Simulation summary

Li2AcReN4 (No. 31) / HSE06 / theoretical lowest direct bandgap: 3.60 eV / theoretical SOC-corrected band gap: 3.49 eV / theoretical direct band gap with SOC: 3.59 eV
Ni3Pt5 (No. 123) / HSE06 / theoretical bandgap energy: 0.00 eV